DFT results

| compound | symmetry | case | theory | remark | result |
|---|---|---|---|---|---|
| monoclinic HfO2(-111) hydroxylated to 2.3 bridged and 2.3 terminal OH groups/nm² | - | surface Hf atom (bonded to 6 O, and to N of the adsorbate; 1.8 Å below the adsorbate-free surface's top heavy atom) beside intact adsorbed N2H4, adsorbed at an areal density of 0.76/nm² | r2SCAN+rVV10 | - | Hf-O bond length (min) 2.06 Å; length of the longest hafnium–oxygen bond 2.23 Å; r(Hf_surf–N_ads) 2.35 Å |
| PH3 surface species on NiSi(010) with Ni and Si in the outermost layer (axis lengths b < a < c) | - | - | detailed balance with unit sticking on RPBE//rev-vdW-DF2 | the same calculation in rev-vdW-DF2 missed its lab check on binding energies | log10 k_des(200 °C) in s⁻¹ 11.2; log10 k_des(300 °C) in s⁻¹ 12.0; log10 k_des(400 °C) in s⁻¹ 12.4 |
| amorphous InZnO_x (In/Zn = 1/1) | - | O atom (bonded to 2 In and 1 Zn; 2.40 Å from the defect) at interstitial H (charge -1; as H on metal; nearest metals In at 2.0 Å, In at 2.0 Å, Zn at 2.8 Å, In at 2.9 Å and In at 3.8 Å) | HSE06 on r2SCAN geometries | such values missed their lab check; a learned potential made the glass; usually not the lowest form at this charge | oxygen-17 quadrupolar coupling C_Q 6.68 MHz |
| cyclic fragment cyclo[CH(SiI2)CHCHCHCH] on the Si-terminated IrSi(011) slab (cell axes b < a < c) | - | - | rev-vdW-DF2 | this method missed its lab check; some starts fell apart, so it may be short-lived | formation energy w.r.t. HI(g) + SiH4(g) + CH4(g) + H2(g) 1.10 eV |
| amorphous InGaZnO4 | - | O atom (bonded to 1 In, 2 Ga and 1 Zn; 3.45 Å from the defect) at an O vacancy holding two H (charge +2; as one H on metal and a hydroxyl; the missing O was bonded to 2 In, 1 Ga and 1 Zn; nearest metals Ga at 2.0 Å, In at 2.2 Å, Zn at 2.5 Å, In at 2.5 Å and Zn at 3.2 Å) | DFT-r2SCAN | such values missed their lab check; a learned potential made the glass | oxygen-17 quadrupolar coupling C_Q -2.85 MHz; quadrupole asymmetry parameter η 0.57 |
| carbon-bridged OSG (SiCOH) with bridging CH2:O = 1:3 (model Si32C16O48H32) | - | reaction Si-O + HF → Si-F + H-O of one molecule with one Si-O bond, scission of a representative 1.63 Å bond, with 4 O around the attacked silicon and 2 Si subtending 144° at the leaving oxygen | r2SCAN on r2SCAN+rVV10 geometries | not checked against measurements; the glass is a bond-switching model | reactant complex energy with respect to the isolated molecule and the empty glass -0.40 eV |
| Si-precovered Mo(110) (16.9 Si per nm²) with adsorbed SiCl | - | slab area 1.12 × 10⁻¹⁴ cm² per cell | optB88-vdW//rev-vdW-DF2 | the same calculation in rev-vdW-DF2 missed its lab check on clean surfaces; the surface itself rearranges | formation energy taking SiH4(g), HCl(g) and H2(g) as reference states -1.08 eV |
| free-standing (112) slab of tetragonal (P42/nmc) ZrO2 with 8 cation layers | - | indexing cell 3.6 Å × 3.6 Å × 5.2 Å, HF uptake of 3 per 37 Å² per side | one-shot HSE06 on r2SCAN+rVV10 orbitals and geometries | not checked against measurements; it may have no barrier to the lower form; sensitive to the arrangement of H; only metastable | ΔIP vs. bare film (bulk VBM reference, mean of both surfaces) 1.73 eV |
| tetragonal (P42/nmc) HfO2 with Ce on 6.25% of the cation sites | - | clamped to the polar phase's (001) plane at -2% biaxial strain, in its own lowest orientation, one quasi-random Hf30Ce2O64 cell | HSE06 on r2SCAN+rVV10 geometries | not checked against measurements | theoretical energy band gap (counting any defect levels) 4.17 eV |
| CH2C(CH)N_ads → CH2CCH_ads + N_ads on aluminum-terminated theta-phase CuAl2(001) | - | - | RPBE//rev-vdW-DF2 | the surface itself rearranges | intrinsic activation energy of the surface step, from the adsorbed reactant 1.37 eV |
| substitutional H at a site 4.1 Å below the Cu(111) surface | - | H sits at the side of the vacancy, whose formation is included | BEEF-vdW on rescaled rev-vdW-DF2 geometries | the same calculation in rev-vdW-DF2 missed its lab check on pure metals | substitution energy (H taken from gaseous ½ H2, Cu returned to solid Cu) 1.37 eV |
| gas-phase dissociation C7F8⁺ → C7F7 (SMILES F[C](F)c1c(F)c(F)c(F)c(F)c1F) + F⁺ | - | parent molecule: octafluorotoluene | ωB97M-V//ωB97X-D3(BJ) | not checked against measurements | dissociation energy D_0 12.76 eV |
| bulk LaF3 | P-3c1 | etch reaction LaF3(s) + 2 Hhfac(g) → LaF(hfac)2(g) + 2 HF(g) | rev-vdW-DF2//r2SCAN+rVV10 | only r2SCAN+rVV10 has a lab check's verdict | overall reaction energy per atom removed 3.18 eV |
| gaseous Cu(Me-amd) | - | 10 Pa in 100 Pa of N2, Me-amd: N,N'-dimethylacetamidinate | unimolecular rate theory on ωB97M-V//PBE0-D3(BJ) | this method missed its lab check on main-group rates; the vapour is mostly oligomers, which may decompose faster; faster routes may be missing | log10 of an upper bound on the summed one-step unimolecular decomposition rates via monomers in s⁻¹ at 100 °C -24.7; log10 of an upper bound on the summed one-step unimolecular decomposition rates via monomers in s⁻¹ at 200 °C -14.2; log10 of an upper bound on the summed one-step unimolecular decomposition rates via monomers in s⁻¹ at 300 °C -7.5; log10 of an upper bound on the summed one-step unimolecular decomposition rates via monomers in s⁻¹ at 400 °C -3.2; temperature at which an upper bound on the total one-step unimolecular decomposition rate by way of monomers reaches 0.01 s⁻¹ 435 °C |
| As2Se3 | #12 | point defect W_i | DD-RSH-CAM | a lower state may be missing; a charge may not be stable; a further charge may be stable; this method missed its lab check | lowest stable defect charge state -2 e |
| HfN | #225 | random distribution of hafnium vacancies, 5.8 defects per 100 lattice sites, i.e. 12% of the Hf sublattice | DFT-PBEsol | - | root-mean-square displacement of atoms from their ideal lattice positions 0.14 Å; largest principal strain against the perfect crystal at equal volume (in any cell, uncertain by up to 2 points) 0.3 % |